When Sr2UCu2S5 (C2/m) (+3% uniaxial strain along [001]) is calculated with HISS, the total magnetic moment per atom is 0.20 μ_B/atom.
When orthorhombic Au$_5$Pt$_3$ (No. 65) is calculated with EAM (force field) (remark: doubtful: it relaxed to a cell whose proportions differ from the given one's by over 8%), the volume is 16.2 Å³ per atom.
We ran DFT-PBEsol on MnCo (Pm-3m) (+3% uniaxial strain along [001]) and found that its orbital moment m$_{orb}$ of the most strongly magnetic element is 0.014 μ_B, its energy difference ΔE with respect to the unstrained lattice is 6.472 meV per atom and its uniaxial stress (+ tensile, − compressive) is 6.142 GPa.
When trigonal HfO$_6$TaY (No. 163) is calculated with DFT-r2SCAN, the elastic constant C$_{33}$ is 175.8 GPa, the elastic constant C$_{44}$ is 82.20 GPa, the isotropic Poisson ratio (VRH) is 0.292, the polycrystalline longitudinal elastic wave velocity v$_l$ is 5.934 km s⁻¹, the v$_t$ (polycrystal) is 3.216 km s⁻¹ and the elastic-constant Debye temperature T$_D$ is 452.9 K.